Calculations on the Mg_Al–Hf_Al defect pair at the (11-20) 180° domain wall in wurtzite AlN (armchair inversion DW, two-site defect carrying charge 0 at (0.333, 0.667, 0) and (-0.667, -0.333, 0) in the high-symmetry nonpolar cell, 1 per 107 Å² of DW, motion in the flat-wall approximation) with PBEsol on r²SCAN+rVV10 geometries (remark: not checked against measurements) yield a maximum cumulative energy rise as the domain wall passes the defect, easier direction of 1.948 eV, a maximum cumulative energy rise as the domain wall passes the defect, harder direction of 1.953 eV and a domain-wall motion barrier without the defect, for the same wall area of 1.873 eV.
Calculations on the surface reaction cyclo[CCCH2CHCHCHCHCH](ads) → cyclo[CCCH2CCHCHCHCH](ads) + H(ads) on IrAl(110) with mixed Al/Ir termination with rev-vdW-DF2 (remark: this method missed its lab check) yield a forward activation barrier from the adsorbed reactant of 1.35 eV.
Calculations on a defect pair of fluorine replacing carbon and phosphorus replacing carbon in 4H-SiC (4H polytype, charge +2, on the C site with 4 Si at 1.89 Å, atom: F with 2 Si at 1.80 to 1.82 Å, part of the defect) with r2SCAN meta-GGA yield a ground-state Bader charge of F of -0.98 e.
Calculations on atomic O on the (10-10) face of β-Si3N4 with 4.5 NH2 and 4.5 NH per nm² (coverage 0.76 per nm², reacted: NOH2 (with NH2 from the surface, on Si)) with rev-vdW-DF2//r²SCAN+rVV10 (remark: not checked against measurements; other products may be lower) yield a reactive adsorption energy E_ads vs. gas-phase adsorbate (more negative = stronger binding) of -3.72 eV.